Calculated properties

- bixbyite In2O3, Sn_In–O_i pair, +1 charge state, on the indium site with 6 oxygen neighbors between 2.13 and 2.23 Å: r²SCAN Bader charge of In (one atom 4.0 Å from the defect's centre) 1.93 e